Calculated properties

r2SCAN predicts that a neutral Se vacancy (site 1 of 3) in a sheet of V2Se3 (30-atom cell) has a height between the outermost atoms of 4.420 Å, a mean outward shift of the defect site's first shell of neighbours of -0.028 Å and a largest shift of a host atom of 0.157 Å.

PBEsol+DMFT predicts that Mn substituting for Sc in Rb2ScAgF6 in R-3 (1 in 4) has a largest lasting moment of a d shell in the paramagnet of 4.797 μB and a largest instantaneous moment of a d shell of 4.817 μB.

r2SCAN gives $\mathrm{S_{C}}$ (next to 6 V) in VNbC in P3m1, no. 156 (1 in 12) a substitution energy of 0.16 eV.

PET-OMAD-S+D3(BJ) (machine-learned potential) gives AgLiBi$_2$Ba$_2$S$_2$Se$_4$ in Amm2, no. 38 a shear modulus (Hill average) of 26.97 GPa, a Young's modulus (Hill average) of 69.11 GPa, a highest zone-centre vibration of the computed cell of 360.4 cm⁻¹, an energy of mixing from BaBiLiSSe2 and BaBiAgSSe2 in the Cmcm structure of -0.953 meV/atom, a Poisson's ratio (Hill average) of 0.281 and a longitudinal speed of sound in a polycrystal of 3.627 km/s.

PET-OMat-S (machine-learned potential) predicts that Co$_3$Fe$_2$Ge (10$\bar{1}$0) in P$\bar{3}$m1, no. 164 (10.3 Å film) has a surface energy of 2.11 J/m².

mTASK gives $\mathrm{Mo_{In}}$ in wurtzite InP in P6$_3$mc, no. 186 (1 in 18) a net spin moment of the cell of 1 μB and a largest spin moment on one atom of 0.834 μB.

vdW-DF gives BaGeOsO$_6$ (11$\bar{2}$0) in P312, no. 149 (10.3 Å film) (remark: doubtful: it includes the strain energy of another functional's geometry) a surface energy of 0.53 J/m².

r2SCAN gives Zn substituting for Ga (12-fold site) in CaPtGa5 in P4/mmm (1 in 20) a lattice constant a of 4.366 Å, a lattice constant c of 6.797 Å, a mean distance from the doped site to its 12 nearest neighbours of 2.991 Å and a change in volume per atom of -0.320 %.

r2SCAN predicts that Mn$_2$La$_2$CGe$_2$ in C2/m, no. 12 has a bulk modulus of 90 GPa.

r2SCAN predicts that neutral $\mathrm{H_{i}}$ in Cu$_4$PdPt$_4$ in I4/mmm, no. 139 (27-atom cell, from the pure elements) has a formation energy of 0.33 eV.

vdW-DF-C09 predicts that ZnMg$_3$Ge$_2$O$_8$ in R$\bar{3}$m, no. 166 (remark: doubtful) has a hole mass (harmonic mean over directions) of 1.391 m_e.

r2SCAN+D3(BJ)-ATM+SOC gives $\mathrm{Sb_{Te}}$ in HgCd$_2$SeTe$_2$ in C2, no. 5 (1 in 8) (remark: doubtful: it includes the strain energy of another functional's geometry) a substitution energy of 1.23 eV.